First-principles data

- PtCuNi (space group F-43m): PBEsol (remark: doubtful) electronic density of states near the Fermi level (within about 0.4 eV) 1.301 states/eV per atom, spin polarisation of the electronic states near the Fermi level -51.45 %
- trigonal GeSi4C4Sn (space group #156), neutral C vacancy defect (site 3 of 4), 30 atoms per supercell: LDA electronic density of states near the Fermi level (within about 0.4 eV) 0.119 states/eV per atom
- tetragonal Hf2CN (space group #123), H-for-N substitution, sublattice concentration 1/8: r2SCAN electronic density of states near the Fermi level (within about 0.4 eV) 0.224 states/eV per atom
- Fe3NiS4, sheet: PBE (remark: doubtful) electronic density of states near the Fermi level (within about 0.4 eV) 0.628 states/eV per atom
- monoclinic HfTiZrNbO8 (space group #3): PBE electronic density of states near the Fermi level (within about 0.4 eV) 0.326 states/eV per atom, spin polarisation of the electronic states near the Fermi level 56.89 %, maximum site-projected spin moment 0.445 μ_B, ΔH_mix relative to Hf2ZrNbO8 (C222) and Ti2ZrNbO8 (C222) -0.911 meV per atom
- cubic RuPtAl2 (space group #225), Au-for-Pt substitution, sublattice concentration 1/8: LDA electronic density of states near the Fermi level (within about 0.4 eV) 0.386 states/eV per atom
- trigonal HfTi4Se10 (space group #164), neutral Ti vacancy defect (site 2 of 2), 45 atoms per supercell: PBEsol electronic density of states near the Fermi level (within about 0.4 eV) 0.416 states/eV per atom
- orthorhombic Zr4Al3 (space group #65), neutral Zr on the Al site, 28 atoms per supercell: PBE electronic density of states near the Fermi level (within about 0.4 eV) 0.767 states/eV per atom
- orthorhombic HfMoCo2Si2 (space group #31): WC (remark: doubtful: the average over energy may be far from the value at the Fermi level itself, and can even change the other way) electronic density of states near the Fermi level (within about 0.4 eV) 0.624 states/eV per atom
- pyrite CoS2: RPBE electronic density of states near the Fermi level (within about 0.4 eV) 0.486 states/eV per atom, spin polarisation of the electronic states near the Fermi level 45.70 %, maximum site-projected spin moment 0.820 μ_B; vs measured: ordered moment = 0.9 μB (pyrite type, for Co, neutron diffraction and NMR)
- MnFeNi (space group I4mm), neutral Ni-on-Mn antisite, 54-atom cell: PBE electronic density of states near the Fermi level (within about 0.4 eV) 1.147 states/eV per atom, spin polarisation of the electronic states near the Fermi level 3.03 %, maximum site-projected spin moment 2.615 μ_B
- monoclinic ZrTiCu2 (space group #8), Ag-for-Ti substitution (6-fold site), 16.7% Ag doping: PBEsol electronic density of states near the Fermi level (within about 0.4 eV) 0.992 states/eV per atom